An F atom (bonded to Si of the surface) of reacted HF (split into F (on Si) and H (on N)) on bare β-Si3N4(10-10) (coverage 0.76 per nm²) was studied in r²SCAN ΔSCF on r²SCAN+rVV10 geometries (remark: its lab check passed, but had no case like this; other products may be lower), where its F 1s XPS peak position on a binding-energy scale zeroed at the adsorbate-free surface's vacuum level and calibrated with one measured line equals 692.13 eV.
The reaction Si-Si + NH3 → Si-NH2 + H-Si of one molecule with one Si-Si bond in hydrogenated amorphous silicon carbide (SiC:H) with 42% H (modelled as Si40C44H60) (at one 2.39 Å bond picked for a low transition state, with the attacked Si bonded to 2 C and 2 Si, and the leaving Si to 1 H, 2 C and 1 Si at angles of 98°, 116° and 116° to the bond) was studied in PBE0-D3(BJ) on r²SCAN+rVV10 geometries (remark: the glass is a bond-switching model), where its theoretical Γ-point band gap of the cell before the molecule is introduced equals 4.35 eV, its theoretical supercell band gap at Γ with the unreacted molecule nearby equals 4.29 eV, its theoretical gamma-point energy gap of the simulation cell at the TS geometry equals 3.18 eV and its theoretical Γ–Γ gap of the periodic cell in the product configuration equals 4.25 eV.
the dipolar dissociation (DD) channel e⁻ + C2F3Cl → F⁻ + [CFClCF]⁺ + e⁻ (gas phase) (parent molecule: chlorotrifluoroethylene) was studied in B2GP-PLYP-D3(BJ)//ωB97X-D3(BJ) (remark: not checked against measurements; a ground state's spin is unsure), where its thermochemical threshold Eth(0 K) equals 11.66 eV.
Ta(CH3)3Cl2(a) → Ta(CH3)3Cl(a) + Cl(a) on the Al-terminated (110) face of Al3Ta was studied in r²SCAN+rVV10//rev-vdW-DF2 (remark: the same calculation in rev-vdW-DF2 missed its lab check), where its ETS − E(gas-phase reactant) equals -0.21 eV.
Within r2SCAN, an O atom (bonded to 2 In and 2 Zn at 2.00 to 2.15 Å) in amorphous InGaZnO4 of low density (4.75 g/cm³) (defect-free, quenched sample 6) (remark: such values missed their lab check; a learned potential made the glass) is found to have a ¹⁷O quadrupole coupling C_Q (eQV_zz/h) of -2.79 MHz and a η (EFG) of 0.60.
Within PBEsol, Ca-substituted wurtzite ZnO (25% cation-site substitution) (relaxed lattice parameters and positions (zero stress), one Zn36Ca12O48 SQS, no configurational averaging) (remark: not checked against measurements) is found to have a static dielectric constant in the c-plane, strain-clamped of 9.06 and a clamped static relative permittivity along the c axis of 11.02.
gaseous RuF4 (name: ruthenium tetrafluoride) was studied in B2GP-PLYP-D3(BJ)//ωB97X-D3(BJ) (remark: not checked against measurements; a ground state's spin is unsure), where its adiabatic ionization energy (AIE) equals 11.53 eV.
Within PBE0-D3(BJ)/SMD//B3LYP-D4, the Si-Si cleavage reaction between F⁻(aq) and the SiH2(SiH3)-SiH3 cluster model of silicon (with 3 extra explicit water molecules and 1 M etchant, via an associative route) (remark: this method missed its lab check; the change with temperature is unreliable; rough, as its top isn't a saddle) is found to have a common logarithm of the transition-state theory (TST) rate per bond per second in 1 molar etchant at 80 °C of -4.5.
the gas-phase dissociative ionization e⁻ + Si(iBu)F2 → SiF2 + iBu⁺ (rearranged) + 2 e⁻ was studied in ωB97M-V//ωB97X-D3(BJ) (remark: not checked against measurements; unsure, as CCSD(T) disagrees), where its thermochemical threshold Eth(0 K) equals 7.85 eV.
Within LAK + Boltzmann transport with a constant relaxation time, LiIrSn4 (I4/mcm) (r2SCAN structure) (remark: the same calculation in r2SCAN missed its lab check on Hall coefficients for a constant mean free path; the mean Hall coefficient's sign depends on the scattering that is assumed; so anisotropic that a polycrystal's value can lie far from the mean) is found to have an ordinary RH (B ∥ a, B → 0, 295 K) of 17.1 ×10⁻¹⁰ m³/C, an ordinary Hall coefficient R0 in the low-field limit (T = 295 K, H ∥ c, negative for electrons) of 0.360 ×10⁻¹⁰ m³/C and an ordinary ⟨RH⟩ (295 K, B → 0, orientation average) of 11.5 ×10⁻¹⁰ m³/C.
Within r²SCAN+rVV10, one CH4 molecule in Si44N62H26 supercell representing amorphous SiN:H with 20 at% H (single-cell bottleneck in a ring containing 6 silicon and 6 nitrogen atoms, center-to-nearest-atom distance 0.89 Å in the pristine glass, closest approach 1.86 Å between H and N, evaluated at the transition state) (remark: the glass is a bond-switching model) is found to have an atoms-in-molecules (AIM) net molecular charge of -0.04 e, a largest bond distance within the molecule of 1.099 Å, a greatest distance moved by any atom of the glass of 1.50 Å and a host strain energy of 2.38 eV.
Within B2GP-PLYP-D3(BJ)//ωB97X-D3(BJ), the gas-phase dissociative ionization e⁻ + RhOBr2 → RhOBr⁺ + Br + 2 e⁻ (remark: not checked against measurements; a ground state's spin is unsure) is found to have a thermochemical threshold Eth(0 K) of 12.38 eV.
formation of the NCO⁻ fragment ion from gas-phase As(NCO)3⁻ by neutral loss of As(NCO)2 was studied in ωB97M-V//ωB97X-D3(BJ) (remark: not checked against measurements), where its energy of dissociation at 0 K equals 1.40 eV.
Within r²SCAN-D4/SMD//B3LYP-D4, the aqueous oxidation of the Si-H bond of SiH(SiH3)2-H (a cluster model of silicon) by H2O2 with NH3 (multi-step oxidation pathway, 3 extra explicit waters, 1 mol L⁻¹ pre-associated etchant) (remark: this method missed its lab check) is found to have a ΔG(separated reactants → reactant complex) at 25 °C of 27.2 kJ mol⁻¹, an activation free energy from the separated reactants to the first transition state (Si–O bond formation) at 25 °C of 55.8 kJ mol⁻¹, a Gibbs energy of the addition intermediate at 25 °C measured from the isolated reactants of 49.6 kJ mol⁻¹, a relative free energy ΔG of transition state 2 (H–O formation with rupture of Si–H and O–O) at 25 °C with the separated reactants taken as zero of 66.1 kJ mol⁻¹ and a Gibbs energy ΔG of the post-reactive complex relative to the reactants at infinite separation (25 °C) of -385.3 kJ mol⁻¹.
The point defect B_i in ordered Hf0.5Zr0.5O2 (Cmmm) was studied in r2SCAN, where its nearest-neighbour B–O distance, charge state -3 equals 1.57 Å, its nearest-neighbour B–O distance, charge state -4 equals 1.57 Å and its nearest-neighbour B–O distance, charge state -5 equals 1.58 Å.
Within RPBE on rescaled rev-vdW-DF2 geometries, one Sb-for-Si substitution 4.1 Å deep in NbSi2(10-12) with Si termination (remark: the same calculation in rev-vdW-DF2 missed its lab check on pure metals) is found to have an E_subst for Sb replacing Si, with μ(Sb) = E(SbH3, gas) − (3/2)E(H2, gas) and μ(Si) = E(solid Si) per atom of 0.44 eV.